PBEsol ΔSCF on r²SCAN+rVV10 geometries run on pristine AlN(10-10), surface N atom (bonded to H and 3 Al; level with the adsorbate-free surface's top heavy atom) beside reacted EtOH (split into C2H5O (on Al) and H (on N)), adsorbate coverage of 1.08 per nm² (remark: its lab check passed, but had no case like this; other products may be lower) finished: N 1s XPS peak position on a binding-energy scale zeroed at the adsorbate-free surface's vacuum level and calibrated with one measured line = 402.34 eV, ΔBE(N 1s) vs. the substrate peak = 0.98 eV
RPBE ΔSCF on r²SCAN+rVV10 geometries run on bare TiN(100), N atom (bonded to 2 C and Hf) of intact adsorbed Hf(NMe2)4, coverage 0.86 per nm² (remark: its lab check passed, but had no case like this; the hole is probably overscreened in this small cell; a charge-transfer final state, so the main line may lie higher) finished: N 1s BE (vs. EF, one-point calibration to experiment) = 398.84 eV, ΔBE(N 1s) vs. the substrate peak = 1.62 eV